{"compound": "amorphous oxide with a metal composition of In:Ga:Zn = 1:1:4", "system": "O atom (bonded to 1 In and 3 Zn at 1.97 to 2.10 Å), defect-free, quenched sample 3", "method": "LAK on r2SCAN geometries", "remark": "such values missed their lab check; a learned potential made the glass", "quadrupole coupling C_Q of ¹⁷O [MHz]": -2.92}
{"compound": "melt-quenched amorphous InGaZnO4 (quench rate 270 K/ps)", "system": "O atom (bonded to 2 Ga and 1 Zn; to 1 In, 1 Ga and 1 Zn without the defect; 2.57 Å from the defect) at an O vacancy holding one H (charge -1; as H on metal; the missing O was bonded to 2 In, 1 Ga and 1 Zn; nearest metals Zn at 1.8 Å, In at 1.8 Å, Ga at 1.9 Å, In at 2.7 Å and Ga at 3.3 Å)", "method": "HSE06 on r2SCAN geometries", "remark": "such values missed their lab check; a learned potential made the glass; it may ionize in a larger cell; metals trap two of the electrons, and in HSE06 such forms are almost never as stable as charge +1; includes a lasting rearrangement of the glass", "quadrupole coupling C_Q of ¹⁷O [MHz]": 4.82}